First-principles data

## cubic Gd3PSe3 in Pm-3m
r2SCAN results
formation energy from the elements: -1.97 eV atom⁻¹

## triclinic Sr4BeSi3B2O14 in P1
r2SCAN results
magnetic moment per atom: 0.00 μB per atom

## zinc-blende LiF in F-43m
r2SCAN+rVV10 results
bulk modulus B0: 60 GPa
experiment: LiF (NaCl structure, Fm-3m): bulk modulus 67.1 GPa (298 K, adiabatic)

## monoclinic Mg2GeS3 in P21/c
HSE06+D3 results
mean atomic volume: 17.6 Å³/atom

## CuPt-type InAlP2
r2SCAN results
density ρ: 3.67 g/cm^3
ΔE vs. competing phases: 29 meV per atom
atomization energy per atom: 3.72 eV atom⁻¹

## orthorhombic AuZn2 in Pnma
r2SCAN results
bulk modulus B0: 104 GPa

## trigonal BaGeSi in P3m1
r2SCAN results
bulk modulus B0: 33 GPa

## orthorhombic Cd2SbAs in Pca21, temperature: 600, bands: hse06, carriers: holes, doping: 19
phonons at Γ and the response to a field (r2SCAN+rVV10) results
static relative permittivity supplied to AMSET: 29.1